DFT results

crystal; space group; system; method; remark; result
α-cristobalite SiO2(101) with a single-silanol density of 4.9 nm⁻²; -; "band of the bend of OH bonded to Si (mixed with the antisymmetric Al-O stretch of OH bonded to Al; the lower in wavenumber of 2 such; one mode per cell) at the reacting site before the step Al-O-H* + Hf(NMe2)4 → Al-O-Hf(NMe2)3* + HNMe2 (earlier: AlMe3 monomer binds at O-H and loses Me as CH4, then H2O replaces the grafted group's Me with OH, releasing CH4 (twice)), 1.6 nm² cell"; DFT-PBEsol; "not checked against measurements; less sure, as it couples to atoms that were held"; integrated IR absorption intensity per cell, polarised along the surface normal 3.4 km/mol
Sn diffusion along the (11-22)[1-100] symmetric tilt grain boundary in hcp Ru; -; -; DFT-r2SCAN; this method missed its lab check; "E_a along [1-100], with any defect formation energy included 4.04 eV; E_a along [11-2-3], with any defect formation energy included 3.63 eV; change in diffusion activation energy from bulk to boundary (direction of lowest activation energy) -1.15 eV; E_a,gb(min) − E_a,bulk + ΔE_seg -1.71 eV"
Sr-Mo co-doped m-HfO2 (P21/c), 6.25 cat% Sr and 6.25 cat% Mo; -; stress-free, one quasi-random Hf28Sr2Mo2O64 cell; DFT-HSE06; -; "average clamped static dielectric constant 20.9; lowest principal static κ at fixed strain 16.2; middle principal static relative permittivity at fixed strain 22.0; maximum principal value of the clamped static dielectric tensor (constant strain) 24.4"
single osmium adatom supported on monolayer HfS2 in the 1T phase; -; -; r²SCAN+rVV10; -; "closest S separation at the diffusion saddle point (lowest-barrier hop) 2.27 angstrom; transition-state height above the clean surface's topmost atom, for the lowest-barrier hop 0.14 angstrom; Bader charge at the transition state of the lowest-barrier hop -0.01 e; adatom spin moment magnitude (Hirshfeld) at the lowest-barrier hopping saddle point 0.00 μ_B"
anatase TiO2 with 1 W for Ti and 2 N for O in 16 formula units; -; lowest arrangement found, stress-free, space group Pm, the ideal anatase cell's axes a ≤ b; DFT-PBEsol; "not checked against measurements; includes local shifts around the defects"; "avg. Ti polar shift ∥ a 0.000 angstrom; mean polar displacement Δ_Ti along b 0.000 angstrom; avg. Ti polar shift ∥ c 0.002 angstrom; ionic polarization P_ion (nominal charges) 4.2 μC/cm²"
single V atom on freestanding 1H-MoTe2 monolayer with an Te divacancy formed by removing the top and bottom Te atoms of one column; -; where it lands; r²SCAN+rVV10; -; "net atomic charge of V from Bader analysis 0.64 e; Hirshfeld moment on V 0.07 μ_B; M_tot 1 μ_B; minimum V–Mo distance 2.38 angstrom"
tetragonal SrTiO3(001) with TiO2 termination, initially bare, after uptake of 7.4 HCl/nm²; -; removal of one surface atom as H2O(g), 1.21 nm² cell; RPBE//r²SCAN+rVV10; "not checked against measurements; a rebuilt layer, which a real surface needn't reach; an upper bound"; energy required for removal at the least strongly held site found, any ligands being taken from the surface 1.21 eV
NiSi2; Fm-3m; Ag diffusion via vacancies, starting from Ag on Ni's site and a vacancy of Ni, whose lowest pair has Ag moved to Si's site; DFT-r2SCAN; "not checked against measurements; the host rearranges differently round the pair and the lone vacancy"; solute–vacancy binding energy (positive = attractive) 1.09 eV
gaseous Sb(tBu)2; -; name: bis(tert-butyl)antimony; ωB97M-V//ωB97X-D3(BJ); not checked against measurements; adiabatic electron affinity (AEA) 1.15 eV
GaAs; -; N at an interstitial site, net spin 1 μB at charge 0 and 0 μB at charge -1; HISS; this method missed its lab check; "(0/−) thermodynamic transition level above the valence band edge 1.15 eV; (0/−) thermodynamic transition level below the conduction band edge 0.57 eV"
product complex of the gas-phase protolysis Rh(CH2CHCHCH2)Cp + HBr → Rh(CH2CHCHCH2)Br + CpH; -; singlet; ωB97M-V//ωB97X-D3(BJ); not checked against measurements; ΔH(298 K) relative to separated reactants -28.5 kJ mol⁻¹
clean GaN(10-10) surface; -; "surface Ga atom (bonded to 3 N, and to N of the adsorbate; 0.1 Å below the adsorbate-free surface's top heavy atom; one of 2 alike) beside reacted SiH(NMe2)3 (split into C4H13N2Si (on Ga and N) and C2H6N (on Ga)), coverage 1.01 per nm²"; PBEsol ΔSCF on r²SCAN+rVV10 geometries; "its lab check passed, but had no case like this; its calibration, in a metal, may not carry over; other products may be lower"; binding energy E_b of the gallium 2p3/2 level with respect to the vacuum level of the surface without adsorbates (calibrated to one measured line) 1121.63 eV
sapphire (Al2O3); -; defect pair of a Ca atom occupying an Al lattice site and a F atom occupying an O lattice site, charge +1, spin 1/2, about C1 symmetry, nucleus: Al with 6 O at 1.80 to 2.03 Å, 2.0 Å from the atom with the most spin; r²SCAN on HSE06 geometries; -; "²⁷Al C_Q 4.87 MHz; ∫(ρ↑ − ρ↓) dV over the atom's Voronoi cell -0.006 electrons"
ordered Hf0.5Zr0.5O2; Pc; defect pair of a C atom occupying an O lattice site and a N atom occupying an O lattice site, polar orthorhombic phase, Hf and Zr in alternate (001) planes, charge 0, spin 1/2, on the O site with 2 Hf and 2 Zr at a mean 2.19 Å and the O site with 2 Hf and 2 Zr at a mean 2.19 Å, about C1 symmetry, nucleus: C with 1 N at 1.43 Å, 2 Zr at 2.19 to 2.20 Å and 2 Hf at 2.38 to 2.60 Å, part of the defect and with the most spin; PBEsol on HSE06 geometries; -; "isotropic HFCC for ¹³C 33.3 MHz; dipolar ¹³C hyperfine coupling constant T (A∥ = a_iso + 2T) 43.6 MHz; ∫(ρ↑ − ρ↓) dV over the atom's Voronoi cell 0.476 electrons"
ligand-exchange intermediate for HfI4(g) + TiCl4(g) → HfClI3(g) + TiCl3I(g); -; singlet, with both the old and the new bonds; ωB97X-D3(BJ); -; "Hf–I distance (bond broken in the reaction) 2.85 angstrom; bond order (Mayer) of the Hf–I bond broken on going from reactants to products 0.61; Ti–Cl distance (bond broken in the reaction) 2.49 angstrom; bond order (Mayer) of the Ti–Cl bond broken on going from reactants to products 0.57; Hf–Cl distance (bond formed in the reaction) 2.51 angstrom; Hf-Cl Mayer bond order (bond formed by the reaction) 0.61"
adsorbed AsH3 on the hydroxylated (001) surface of monoclinic HfO2, with 7.6 bridging OH groups per nm²; -; coverage 0.95 per nm², intact; r²SCAN+rVV10; -; "surface deformation energy 0.18 eV; E_def(adsorbate) 0.03 eV; interaction energy of the deformed adsorbate and surface -0.69 eV; ΔE_c,nl on adsorption (nonlocal dispersion term) -0.24 eV; adsorption-induced change in zero-point energy 0.06 eV; highest harmonic wavenumber of the adsorbate 2246 cm⁻¹"
amorphous GaZnO_x (Ga/Zn = 2/1); -; O atom (bonded to 2 Ga and 1 Zn at 1.81 to 2.01 Å), defect-free, quenched sample 5; HSE06 on r²SCAN geometries; "such values missed their lab check; a learned potential made the glass"; nuclear quadrupole coupling constant C_Q of ¹⁷O 5.58 MHz
rutile GeO2; P42/mnm; Al on Ge's site next to Al on Ge's site, in its lowest form at each charge; DFT-HSE06; "the pair may not be bound; not checked against measurements"; "relaxation volume in charge state -2 with the Fermi level at the valence band maximum 0.6 Å3; Ω_rel for q = -2 with E_F at the conduction-band minimum -16.3 Å3; rate of change of the formation energy with equibiaxial tensile strain in (001), charge -2, Fermi level at the top of the valence band -28 meV/%; dE_f/dε (uniaxial stress ∥ [100], tensile ε > 0, q = -2, E_F = E_VBM) -8 meV/%"
Ni(CO)4 adsorbed on the I-precovered (4.3 nm⁻²), Ni/Si-terminated NiSi(111) surface; -; 1.16 nm² cell; r²SCAN+rVV10//rev-vdW-DF2; the same calculation in rev-vdW-DF2 missed its lab check on clean surfaces; energy of adsorption (negative = exothermic) -0.45 eV
amorphous Si28B24N54C8H10 cell representing SiBCN with 8 at.% H; -; reaction Si-N + CH3OH → Si-OCH3 + H-N of one molecule with one Si-N bond, at one 1.78 Å bond picked as typical, with the attacked Si bonded to 4 N, and the leaving N to 3 Si at angles of 111° and 122° to the bond; r²SCAN+rVV10; "not checked against measurements; the glass is a bond-switching model; this glass's gap and easiest reactions may be those of defects"; reactant complex energy with respect to the isolated molecule and the empty glass 1.31 eV
polar orthorhombic HfO2 (space group 29) with cation-site Li at 6.25% and compensating O vacancies on 4.69% of the O sublattice; -; stress-free, one quasi-random Hf30Li2O61 cell; DFT-HSE06; not checked against measurements; tr(ε_∞)/3 4.24
Cu2O; Pn-3m; defect pair of a N atom occupying an O lattice site and a Zn atom occupying a Cu lattice site, charge 0, atom: N with 3 Cu at 1.82 Å and 1 Zn at 1.83 Å, part of the defect; HSE06 ΔSCF on r²SCAN geometries; such values missed their lab check; N 1s core-level binding energy shift relative to substitutional N on the O site in charge state -1 1.07 eV
one fluorine atom introduced into the amorphous Cu50Ta50 structure; -; in one cell, at the highest saddle of the easiest endless path, with nearby atoms Cu 2.04, Ta 2.07, Ta 2.17, Cu 2.25 Å away, without zero-point energy; DFT-r2SCAN; "not checked against measurements; for H in metallic glasses such barriers are mostly above the measured ones; a learned potential made the glass"; "E_a for permeation from F2(g) per atom -1.04 eV; diffusion energy barrier 1.75 eV"
N on Si's site near the interface of SiO2 on the polar faces of 4H-SiC; -; 0.6 Å into the 4H-SiC from interface 2, the C face, (000-1), of 4H-SiC against SiO2, at a site bonded to 4 C; DFT-r2SCAN; "one site in one model; includes a wider rearrangement of the stack; the same calculation in HSE06 missed its lab check"; "U_eff = E(q+1) + E(q−1) − 2E(q) at q = 0 0.64 eV; U_eff = E(q+1) + E(q−1) − 2E(q) at q = -1 1.69 eV; U_eff = E(q+1) + E(q−1) − 2E(q) at q = -2 -0.13 eV"